DFT results

| Crystal | Symmetry | Functional | Electrons per atom (filled shells, Al 3p) | Band centre from the Fermi level (filled shells, Al 3p) [eV] |
|---|---|---|---|---|
| CrCoIrAl | F-43m, no. 216 | DFT (r2SCAN) | 2.4 | -4.01 |